Simulation summary

Q: What does rSCAN give for ordered Mg0.4Hg0.6S (space group I-4m2, #119)?
A: The hole conductivity effective mass (directional harmonic mean) is 0.373 m0.

Q: What does PBEsol give for RbF (space group R3m, #160)?
A: The average electron effective mass is 0.47 m0.

Q: What does PBEsol+DMFT give for Ca3Mo2O7 (space group I4/mmm, #139)?
A: The computed band gap Eg is 0.00 eV.

Q: What does r²SCAN+rVV10 give for VNi2 (space group I4/mmm, #139)?
A: The formation enthalpy is -0.20 eV per atom.

Q: What does B3PW91 give for ordered Cs1.5Rb0.5S (space group P-4m2, #115)?
A: The V/N is 44.7 Å^3/atom.

Q: What does HSE06+BSE give for ZnF2 (space group Fm-3m)?
A: The lowest direct exciton binding energy is 0.934 eV and the refractive index at λ = 589 nm from the Bethe–Salpeter equation is 1.631.
In the lab, ZnF2 (rutile, P42/mnm) shows a refractive index of 1.497 (single crystal).

Q: What does LDA give for UAu2 (space group P6/mmm, #191) (remark: not the ground state)?
A: The formation enthalpy is -0.20 eV per atom.

Q: What does PBEsol give for Cd4SeSPo2 (space group Aem2, #39)?
A: The G_Hill is 13.12 GPa, the modulus of elasticity (Hill average) is 35.86 GPa, the maximum zone-centre phonon frequency ω_max of the modelled cell is 259.6 cm-1, the relative energy vs. I-4 ordering is 0.791 meV atom⁻¹, the Voigt-Reuss-Hill Poisson ratio ν_VRH is 0.367 and the longitudinal wave velocity of the polycrystalline aggregate is 3.099 km/s.